Computed values

| Crystal | Symmetry | Functional | Result |
|---|---|---|---|
| Cu₂InO₄ | R3̄m | DFT-r2SCAN | maximum local magnetic moment 0.70 μB; saturation magnetisation μ_0M_s 0.00 T; spin polarization ratio at the Fermi energy (absolute value) 0.00 %; energy of the lowest non-ferromagnetic order relative to the ferromagnetic state -10 meV per magnetic atom |
| VSi(BO3)2 | R-3 | r2SCAN+U | maximum local magnetic moment 2.33 μB; saturation magnetisation μ_0M_s 0.00 T; energy of the lowest non-ferromagnetic order relative to the ferromagnetic state -4 meV per magnetic atom |
| Mn₂TaGa | Fm3̄m | DFT-r2SCAN | maximum local magnetic moment 3.13 μB; saturation magnetisation μ_0M_s 1.01 T; spin polarization ratio at the Fermi energy (absolute value) 6 %; energy of the lowest non-ferromagnetic order relative to the ferromagnetic state 91 meV per magnetic atom |
| MgCo2MnO6 | R3 | r2SCAN+U | maximum local magnetic moment 2.71 μB; saturation magnetisation μ_0M_s 0.39 T; energy of the lowest non-ferromagnetic order relative to the ferromagnetic state 4 meV per magnetic atom |